[r²SCAN] Zn4PS2Cl in I4/mmm: mass per unit volume = 4.791 g/cm3, average nearest-neighbor distance = 2.471 Å, a-axis length = 5.024 Å, c lattice constant = 10.77 Å, avg. distance from Zn to its 6 NNs = 2.578 Å
[GGA-PBEsol] TiNbGe in I4/mmm, #139: bulk modulus B = 155 GPa
[BEEF-vdW] Ti6Al2N in P-3m1, #164, point defect Ge(Al), 1 in 6: density of states within about 0.4 eV of the Fermi energy = 1.014 states/eV per atom
[r²SCAN] (11-20)-oriented Pt2NiSi4 surface in R-3m, #166, 5.7 Å film: calculated bandgap = 0.00 eV
[rVV10] CeAl, (110) film, about 9 Å thick, with La for the outermost Ce: vacuum work function = 2.94 eV
[PET-OMat-S (machine-learned potential)] Sc3SbSe2 in C2/c, #15, point defect Te(Se) (site 1 of 2), 1 in 12: substitution energy E_sub = 0.92 eV
[PET-MAD-S 1.6 (machine-learned potential)] (1 0 0)-oriented Na2AgCl3 surface in I4/mmm, #139, 7.8 Å film: surface energy γ = 0.37 J m⁻²
[rev-vdW-DF2] (1 1 0)-oriented Y4AuAl3 surface in P4/mmm, #123, 12.6 Å film: density of states within about 0.2 eV of the Fermi energy = 0.658 states/eV per atom
[HSE] LaNiRuGe2 in I-4m2, #119, point defect La(Ru)[0], 25-atom cell, from the pure elements (remark: doubtful: it includes the strain energy of another functional's geometry): formation energy = 2.23 eV
[HISS] Cd2HgS2Se in Cmc21, #36: calculated lowest direct band-gap energy E_dir = 1.769 eV
[GGA-PBEsol] AgIn5 in P4/mmm, (110) surface, 6.9 Å film: vacuum work function = 4.11 eV
[HSE] Mg3RhPt2 in P-3m1, #164 (remark: doubtful: it includes the strain energy of another functional's geometry): formation energy per atom = -0.90 eV atom⁻¹
[TM] reidite (ZrSiO4) in I41/a, #88, point defect Fe(Zr), 1 in 8 (remark: doubtful: the moment doesn't fit the electron count, so bands are partly filled on this k-mesh): total spin moment per cell = 4.444 μB, largest atomic spin magnetic moment = 3.998 μB
[mTASK] (0 1 0)-oriented Sc6O5 surface in C2/m, #12, 4.7 Å film: density of states within about 0.2 eV of the Fermi energy = 0.491 states/eV per atom
[r²SCAN] Zr6MnIn2 in P-62m, #189, point defect Zr(i)[0], 27-atom cell: density of states within about 0.4 eV of the Fermi energy = 0.936 states/eV per atom
[GGA-PBEsol] Ca3MnN3 in Cmcm, #63 (remark: doubtful): calculated largest gap near EF = 0.275 eV